Crystal, Functional, Remark, Barrier to pass through the sheet from its deepest site [eV]
one niobium atom on free-standing monolayer 1H-MoTe₂ with oxygen in place of one tellurium of the upper face, RPBE on r2SCAN+rVV10 geometries, not checked against measurements; the top is a crossing of two electronic states; assumes that the spin changes freely, 3.73
one Mo atom on free-standing monolayer 1H-WS2 with a vacancy of one W and all its six S neighbours, HSE06+rVV10 on r2SCAN+rVV10 geometries, not checked against measurements; the empty opening is metastable; assumes that the spin changes freely; leaving the opening costs more, 0.63
single V atom on unsupported 1H-phase MoSe₂ monolayer with one Mo atom removed, r2SCAN+rVV10, not checked against measurements; leaving the opening costs more, 5.76
"one Ti atom on free-standing pristine monolayer MoS₂ in the 1H phase, under 6% biaxial tension", r2SCAN+rVV10, "not checked against measurements; may not be converged; the highest hop lies on one face, not in the crossing", 1.21
one Ag atom on free-standing monolayer 1H-WSe2 with one W vacancy, r2SCAN+rVV10, not checked against measurements; leaving the opening costs more, 0.06